Q: What does r²SCAN give for YCuZnP<sub>2</sub> (yttrium copper zinc phosphide) (space group P3m1, trigonal)?
A: The rms displacement along one axis at 298 K (Y) is 0.076 Å, the rms displacement along one axis at 298 K (Cu) is 0.105 Å, the rms displacement along one axis at 298 K (Zn) is 0.094 Å and the rms displacement along one axis at 298 K (P) is 0.077 Å.